HISS run on nitrogen vacancy near the interface of (1-100)-oriented GaN with SiO2, 4.4 Å inside the GaN layer from interface no. 1, 4-fold Ga coordination (remark: one site in one model; a metastable level in HSE06; the same calculation in HSE06 missed its lab check) finished: E(+3/+2) − E_V, with E_V of GaN = 0.78 eV, E(+2/+1) − E_V, with E_V of GaN = 0.76 eV